Within DFT-PBEsol, Ca at the Mo position in wolframite-type NiMoO<sub>4</sub> (#13) (25% Ca) (remark: not the ground state) is found to have a theoretical ε(lowest unoccupied) − ε(highest occupied) of 0.000 eV.
Within rev-vdW-DF2, a free-standing 2D crystal of WMoS<sub>3</sub>Te (#8) (2 layers) (remark: doubtful) is found to have a CBM depth below vacuum of 5.7 eV.
Within r²SCAN+rVV10, Be<sub>6</sub>NiZn(11-20) surface (#166) (5.5 Å film) is found to have a WF of 5.1 eV.
ScSe<sub>2</sub>(001) surface (#12) (20.9 Å film) was studied in r²SCAN+rVV10, where its CBM depth below vacuum equals 4.5 eV.
Within hybrid DFT (HSE06), 2H-WSe<sub>2</sub> (#194) is found to have a theoretical width of the largest electronic gap close to E<sub>F</sub> of 1.514 eV and a theoretical ε(lowest unoccupied) − ε(highest occupied) of 1.514 eV. Experimentally, it has a band gap of 1.2 eV (indirect).
Within r²SCAN+SOC, La3Te2S (P-3m1) (remark: doubtful: it includes the strain energy of another functional's geometry) is found to have an E<sub>form</sub> of -2.0 eV/atom.
Ba<sub>2</sub>MgAu<sub>6</sub>Si(10-10) surface (#166) (7.8 Å film) was studied in DFT (r2SCAN), where its WF equals 3.5 eV.
BaMgAu2Ga (I-4m2) was studied in DFT (r2SCAN), where its lattice constant a equals 4.457 angstrom and its lattice parameter c equals 12.09 angstrom.
Within DFT-PBEsol, SrCuTaS<sub>4</sub>(100) surface (#11) (11.1 Å film) is found to have an ionization potential of 5.2 eV.
Within r²SCAN+rVV10, the neutral Te vacancy (site 3 of 9) in BiIn<sub>3</sub>Sb<sub>2</sub>Te<sub>9</sub> (#1) (30-atom cell, from the pure elements) (remark: doubtful: it includes the strain energy of another functional's geometry) is found to have a ΔE<sub>f</sub> of 1.7 eV.
Within r²SCAN+rVV10, ScCo<sub>2</sub>(10-10) surface (#194) (4.1 Å film) (remark: doubtful: it includes the strain energy of another functional's geometry) is found to have a surface energy σ of 2.0 J m⁻².
Zr at the Y position (site 1 of 3) in Y<sub>5</sub>Ag (#123) (1 in 20) was studied in hybrid DFT (HSE06), where its substitution energy E<sub>sub</sub> equals 0.3 eV.
Within DFT (r2SCAN), ZrCoGe(001) surface (#62) (10.7 Å film) is found to have a WF of 3.4 eV.
Ba<sub>2</sub>Sr<sub>8</sub>Mg(100) surface (#12) (8.3 Å film) was studied in DFT (r2SCAN), where its nearest-neighbor distance averaged over all atoms equals 3.864 angstrom, its film thickness (nucleus to nucleus) equals 7.668 angstrom and its shortest interatomic contact equals 3.718 angstrom.
Within v2-sregTM, Hf<sub>3</sub>VC<sub>2</sub>As<sub>2</sub> (#156) is found to have a D(E) averaged from about 0.4 eV below to about 0.4 eV above E<sub>F</sub> of 0.449 states/eV per atom.
A neutral Rh-on-Mn antisite in MgMn<sub>2</sub>Rh<sub>3</sub> (#123) (24-atom cell) was studied in SOGGA, where its D(E) averaged from about 0.4 eV below to about 0.4 eV above E<sub>F</sub> equals 0.940 states/eV per atom, its spin polarization near the Fermi level equals 45.24 % and its largest local spin magnetic moment μ<sub>spin</sub> equals 3.405 μ_B.